Calculated properties

Compound	Space group	System	Theory	Remark	Result
trigonal Ge2SbGaTe5	P3m1	+1% (0001) biaxial strain	DFT (LDA)	doubtful	D(E) averaged from about 0.2 eV below to about 0.2 eV above EF 0.256 states/eV per atom
orthorhombic indium copper oxide InCuO	Cmme	under 1.5 GPa	DFT (PBE)	doubtful	D(E) averaged from about 0.2 eV below to about 0.2 eV above EF 0.110 states/eV per atom
C15 Mn2Zr	Fd-3m	-	DFT (PBEsol)	-	D(E) averaged from about 0.2 eV below to about 0.2 eV above EF 1.095 states/eV per atom; spin polarization near the Fermi level 35.53 %; maximum site-projected spin moment 0.788 μB
In2B2N3As	P-6m2	-	LDA+SOC	-	D(E) averaged from about 0.2 eV below to about 0.2 eV above EF 0.276 states/eV per atom